- 4H-SiC in P6<sub>3</sub>mc, Sb incorporated on the Si sublattice (Sb<sub>Si</sub>), 4H polytype, hexagonal (h) Si site, charge +1: DFT-r2SCAN on-site spring constant k<sub>min</sub> of antimony in the most compliant direction 29.2 eV/Å², Sb self-force constant in the principal direction of intermediate stiffness 30.1 eV/Å², Sb self-force constant along the stiffest principal axis 30.1 eV/Å²